| Compound | Space group | Theory | E_form [eV atom⁻¹] | measured |
|---|---|---|---|---|
| LiZrS2 | R3m, No. 160 | r2SCAN | -1.71 | - |
| PbBi2Se4 | R-3m, No. 166 | HSE06+D3 | -0.47 | - |
| U3Ni4Si4 | Immm | r2SCAN | -0.60 | - |
| strontium metaphosphate (SrP2O6) | P21/c, No. 14 | HSE06 | -2.65 | SrP2O6 (phase not stated): formation enthalpy = -2.831 eV/atom (derived from vapour pressure data, Knudsen effusion) |